Computed values

## Rb2SeO2F4 in I4/mmm
SevenNet-0 (machine-learned potential) results
formation energy: -1.88 eV atom⁻¹

## MgCd4S2Se3 in R3m
PET-OMat-S (machine-learned potential) results
formation energy: -0.76 eV atom⁻¹

## layered perovskite Sr2TiO4
PBEsol results
formation energy: -3.18 eV atom⁻¹
observed: formation enthalpy = -2287.8 kJ/mol, or -3.3874 eV/atom (tetragonal, 298 K)

## SnZn3SSe3 in Pmm2
AM05 results
remark: doubtful: it includes the strain energy of another functional's geometry
formation energy: -0.47 eV atom⁻¹

## KRbAuBr3Cl in Pm
PET-MAD-S 1.6 (machine-learned potential) results
formation energy: -1.39 eV atom⁻¹

## MgRhZn in P-62m
HSE06 results
remark: doubtful: it includes the strain energy of another functional's geometry
formation energy: -0.43 eV atom⁻¹

## LaAgInGa2 in Imm2
HSE06 results
formation energy: -0.52 eV atom⁻¹

## Li2CdSnBr6 in R3
PET-MAD-S 1.6 (machine-learned potential) results
formation energy: -1.34 eV atom⁻¹

## PtCo2Si2 in P4/mbm
HSE06 results
remark: doubtful: it includes the strain energy of another functional's geometry
formation energy: -0.31 eV atom⁻¹

## Mg3Cd3S4Te2 in P3m1
PBEsol results
formation energy: -0.81 eV atom⁻¹

## Cu2CdTiS2Se2 in C2
PET-OMAD-S (machine-learned potential) results
formation energy: -0.63 eV atom⁻¹

## Sc6Au4AlIn in I4/mmm
vdW-DF3-opt2 results
formation energy: -0.71 eV atom⁻¹